Computed values

NiSiSe (space group Pca21) | r²SCAN | ρ_calc 5.97 g/cm^3 | decomposition energy ΔEd (compound minus competing phases) 202 meV per atom | cohesive energy per atom 4.27 eV/atom
tetragonal RbBrF₄ (space group I4/mcm) | r2SCAN+rVV10 | ρ_calc 3.53 g/cm^3 | decomposition energy ΔEd (compound minus competing phases) -61 meV per atom | cohesive energy per atom 2.75 eV/atom
hexagonal Yb-Ga-Al compound YbGaAl (space group P6₃mc) | r²SCAN | ρ_calc 7.31 g/cm^3 | decomposition energy ΔEd (compound minus competing phases) 9 meV per atom | cohesive energy per atom 3.39 eV/atom | total density of states (TDOS) at EF 0.49 per eV per atom
rhombohedral TaHS (space group R3̄m) | r²SCAN | ρ_calc 8.61 g/cm^3 | decomposition energy ΔEd (compound minus competing phases) 69 meV per atom | cohesive energy per atom 5.09 eV/atom | total density of states (TDOS) at EF 0.46 per eV per atom